First-principles data

Within optPBE-vdW, cubic CdO2 in Pa-3 is found to have a volume of 13.2 Å³ per atom.
Ti3VMo2Ru2N4 in C2 was studied in r²SCAN, where its volume equals 11.6 Å³ per atom.
Zr2TiNbN4 in I4/mmm was studied in GGA-PBEsol, where its volume equals 10.9 Å³ per atom.
Within GGA-PBEsol, ordered MoSi0.5Ge1.5 in Cm is found to have a transverse speed of sound in a polycrystal of 4.321 km/s and an elastic Debye temperature of 581.8 K.
Within GGA-PBEsol, TaAgPtNi in I-4m2 is found to have a resistivity times mean free path, ρλ (mean over directions) of 12.59 10⁻¹⁶ Ω m², a resistivity times mean free path, ρλ (in the basal plane) of 9.302 10⁻¹⁶ Ω m², a resistivity times mean free path, ρλ (along c) of 42.90 10⁻¹⁶ Ω m² and a Poisson's ratio (Hill average) of 0.359.
ordered Sn0.125Si0.875 in R3 ((0001) plane strained biaxially by +1.5%) was studied in GFN1-xTB (tight binding), where its energy relative to the unstrained cell equals 4.166 meV/atom and its mean in-plane stress, positive in tension equals 2.157 GPa.
RuIr4 intermetallic in R-3m was studied in OFR2, where its theoretical band gap equals 0.00 eV.
B3Sb2P in Cmc21 was studied in HSE (remark: doubtful: it includes the strain energy of another functional's geometry), where its formation energy equals 0.09 eV per atom.